First-principles data

Within LDA, MoWCSi in No. 157 (remark: doubtful: it includes the strain energy of another functional's geometry) is found to have a formation enthalpy of -0.1 eV/atom.

Sn5S7Se3 in No. 156 was studied in LDA (remark: doubtful: it includes the strain energy of another functional's geometry), where its formation enthalpy equals -0.4 eV/atom.

Within LDA, RhCo2 in Immm (remark: doubtful: it includes the strain energy of another functional's geometry) is found to have a formation enthalpy of 0.2 eV/atom.

Within RPBE, LaScTa2O8 in No. 8 (remark: doubtful: it includes the strain energy of another functional's geometry) is found to have a formation enthalpy of -3.0 eV/atom.

TiCrC2 in No. 166 was studied in MACE-MPA-0 (machine-learned potential), where its formation enthalpy equals -0.5 eV/atom.

Cd4Zn4S6TeSe in No. 42 was studied in PBE, where its formation enthalpy equals -0.6 eV/atom.

AgCu2Sn in Cmcm was studied in PBEsol, where its formation enthalpy equals 0.0 eV/atom.

Within SevenNet-0+D3(BJ) (machine-learned potential), Ti2N2FBr in No. 25 is found to have a formation enthalpy of -1.9 eV/atom.